When Ge7C (Amm2, No. 38) is calculated with PET-MAD-S 1.6 (machine-learned potential), the atomic volume is 19.9 Å^3/atom.

We ran LC-ωPBE on zinc selenide (R3m, No. 160) (+1% biaxial strain in the (0001) plane) and found that its calculated bandgap energy is 7.09 eV. In experiments on unstrained ZnSe (F-43m), the band gap is 2.58 eV (298 K, direct).

We ran HSE06 hybrid DFT on Fe2CoPd3 (P2/m, No. 10) and found that its DOS near EF (about ±0.2 eV) is 0.278 states/eV per atom, its spin polarization near the Fermi level is -33.08 % and its max. atomic spin moment ms is 3.547 μ_B.

When rhombohedral BTO (R3m, No. 160) (at 8 GPa) is calculated with PET-OMAD-S (machine-learned potential), the GH is 89.00 GPa, the modulus of elasticity (Hill average) is 225.7 GPa, the elastic stiffness constant C11 is 328.1 GPa, the elastic stiffness constant C12 is 104.2 GPa, the elastic stiffness constant C13 is 70.07 GPa and the elastic stiffness constant C33 is 316.3 GPa. In experiments on BaTiO3 (P4mm) at ambient pressure, the Young's modulus is 113 GPa (piezoelectric ceramic). In experiments on BaTiO3 (tetragonal, P4mm) at ambient pressure, the shear modulus is 67 GPa (polycrystal, 293 K).

When Ag2CdSnS3Se (Cm, No. 8) is calculated with WC, the calculated Eg^dir is 0.163 eV.

When WMoO6 (R3m) (at 4 GPa) is calculated with HSE06 hybrid DFT, the atomic volume is 13.6 Å^3/atom.

When Ba4SiGeS4Se4 (Pm, No. 6) (-1.5% uniaxial strain along [010]) is calculated with r2SCAN meta-GGA, the total (electronic + ionic) dielectric constant is 11.0.

We ran r2SCAN meta-GGA on Sc3GaN4 (Pmmm, No. 47) (+1.6% biaxial strain in the (010) plane) and found that its strain energy is 6.866 meV atom⁻¹ and its mean in-plane stress σ∥ (positive = tensile) is 6.226 GPa.

We ran DD-RSH-CAM on lead(IV) sulfide (Fd-3m, No. 227) and found that its calculated bandgap energy is 1.38 eV.

We ran rVV10 on HfSnSe2Te2 (P-3m1, No. 164) and found that its min. optical phonon freq. at Γ (imag. as negative) is 22.04 cm⁻¹.

When Ba5Se4Te (I4/m, No. 87) is calculated with HSE06 hybrid DFT, the min. optical phonon freq. at Γ (imag. as negative) is 55.09 cm⁻¹.

We ran DFT (PBEsol) on CuGa3P2Te2 (P-4m2) (remark: doubtful: the gap is so narrow that the bands may be inverted) and found that its me* is 0.08 m_e.

We ran DFT (PBEsol) on Ti3AlN (P4/mbm, No. 127) (on the lattice of Ti3GaN) and found that its DOS near EF (about ±0.4 eV) is 0.801 states/eV per atom.

When Pb4HgTeSe4 (I4/m, No. 87) is calculated with GFN1-xTB (tight binding), the min. optical phonon freq. at Γ (imag. as negative) is 18.68 cm⁻¹.

We ran r2SCAN meta-GGA on ScTiRe4 (F-43m) and found that its atomic volume is 16.6 Å^3/atom.

We ran DFT-LDA on YSc4AlN6 (Pmmm, No. 47) (remark: doubtful: the gap is so narrow that the bands may be crossed or inverted) and found that its calculated bandgap energy is 0.05 eV.

When TiIrAgCu (F-43m, No. 216) is calculated with PET-OMAD-S (machine-learned potential) (remark: doubtful: the cell is unstable against strain in DFT), the elastic stiffness constant C11 is 166.8 GPa, the elastic stiffness constant C12 is 193.2 GPa and the elastic stiffness constant C44 is 86.64 GPa.

When Zn3S2Se (Immm, No. 71) is calculated with r2SCAN meta-GGA, the atomic volume is 17.1 Å^3/atom.

When SnGeSTe (Pmn21, No. 31) is calculated with DFT-LDA, the atomic volume is 24.9 Å^3/atom.

We ran HISS on Sn3NO4F3 (R3, No. 146) (remark: without LO-TO splitting) and found that its highest optical phonon frequency at Γ is 1492 cm⁻¹.

When Rb2SrCd2S4 (C2/m, No. 12) is calculated with PET-OMAD-S (machine-learned potential), the bulk modulus B0 is 25 GPa.

When orthorhombic iridium monosilicide is calculated with r2SCAN meta-GGA (remark: doubtful: the average over energy may be far from the value at the Fermi level itself, and can even change the other way), the DOS near EF (about ±0.2 eV) is 0.423 states/eV per atom.

We ran HSE06 hybrid DFT on In4S4TeSe (Imm2, No. 44) and found that its calculated bandgap energy is 2.42 eV.

We ran DD-RSH-CAM on InGaMgO4 (R3m, No. 160) and found that its calculated Eg^dir is 5.225 eV.